formula  space group  functional  E_f [eV per atom]
MgFe6Ge6  P6/mmm  r2SCAN  -0.1